Simulation summary

Compound & Symmetry & System & Theory & Remark & Result \\
\hline
(11-20)-oriented Si3Ge2Sn surface & P3m1 & 6.0 Å film, hydrogen-capped & DFT-PBE & - & electron affinity 3.24 eV \\
CdZn3S3Se & Cm & neutral S vacancy (site 3 of 3), under +1.6% of biaxial strain in the (001) plane (on the ordered crystal's own axes), 32-atom cell, from the pure elements & DFT-PBE & - & formation energy 3.08 eV \\
SnGe & P3m1 & P substituting for Ge (site 2 of 3), 1 in 12 & DFT (r2SCAN) & doubtful: it includes the strain energy of another functional's geometry & substitution energy 0.48 eV \\
Co2NiPtSi8 & I4/mmm & - & PET-OMat-S (machine-learned potential) & - & shear modulus (Hill average) 49.19 GPa; Young's modulus (Hill average) 133.5 GPa; highest zone-centre vibration of the computed cell 391.8 cm⁻¹; energy of mixing from CoNiSi4 and CoPtSi4 in the P4/mmm structure 3.841 meV/atom \\
YScAl4N6 & Cm & - & DFT (r2SCAN) & - & mean electron effective mass 0.78 m_e \\
Ga2PN & C2/m & - & DFT (r2SCAN) & - & mean distance from P to its 4 nearest neighbours 2.194 Å; mean distance from N to its 4 nearest neighbours 1.983 Å \\
ordered Si0.5Ge0.4Sn0.1 & Imm2 & S_Ge defect (next to 4 Ge), 1 in 20 & DFT-PBE & - & substitution energy 1.24 eV \\
(010)-oriented TaWO4 surface & Cmmm & 7.1 Å film & DFT-PBE & - & surface energy 1.12 J/m2 \\
Al8Te2Se3S3 & Cm & two-dimensional structure, 1 layer & vdW-DF-C09 & doubtful & electron affinity 3.77 eV \\
Na2Li4MnCl8 & I4/mmm & - & hybrid DFT (HSE06) & - & largest spin moment on one atom 4.500 μB \\
(001)-oriented HfMoN2O2 surface & C2/m & 13.0 Å film & PBE0@PBE & - & theoretical band gap 3.16 eV \\
ordered Mg0.5Zn0.5Cl2 & C2/m & Bi_Mg defect, under +1.6% of biaxial strain in the (100) plane ({0001} on the underlying hexagonal axes), 1 in 6 & PBE+D3(BJ) & - & substitution energy 4.89 eV \\
(11-20)-oriented Ga2AlAs2Sb surface & P3m1 & 6.2 Å film & DFT (r2SCAN) & - & electron affinity 4.77 eV \\
CaMg2CdN2I2 & Cmm2 & - & PET-OMat-S (machine-learned potential) & - & formation energy -0.65 eV/atom \\
Ag2CuIn & I-4m2 & (100) surface, 8.1 Å film & PET-OMAD-S (machine-learned potential) & - & surface energy 1.09 J/m2 \\
(11-20)-oriented MnZnOTe surface & P3m1 & 3.9 Å film & DFT-PBE & - & net magnetic moment 1.25 μB/atom \\
TiAgZn3P4 & P-43m & Te_P defect, 1 in 16 & r2SCAN+SOC & doubtful & density of states within about 0.4 eV of the Fermi level 0.314 states/eV per atom \\
ZnTe & - & (10-10) film, about 11 Å thick, with Se for the outermost Te & DFT-PBEsol & - & theoretical band gap 1.52 eV \\
GeSi2N4 & P21/m & - & DFT (r2SCAN) & - & hole mass (harmonic mean over directions) 1.127 m_e \\
BiSbSe2Te & - & V_Se (q = 0) defect (next to 2 Bi and 1 Sb) in a sheet, 20-atom cell & DFT-PBE & - & ionization energy 4.99 eV \\
(11-20)-oriented Hg5SSe2Te2 surface & R3m & 9.0 Å film & DFT-PBE & - & ionization energy 5.23 eV \\
Al3BN4 & P-43m & - & DFT-PBE & - & highest zone-centre vibration of the computed cell 754.6 cm⁻¹; energy of mixing from BN and AlN in the F-43m structure 219.1 meV/atom \\
Ru3Ni & Pmmm & - & DFT-PBEsol & - & lattice constant a 2.641 Å; lattice constant b 3.706 Å; lattice constant c 5.183 Å; density 11.85 g/cm³; mean distance to the nearest neighbour 2.553 Å; shortest distance between two atoms 2.514 Å \\
YAlO3 & - & (11-20)-oriented film, about 11 Å thick, with S for the outermost O & HSE06@PBE & - & theoretical smallest direct gap 4.606 eV \\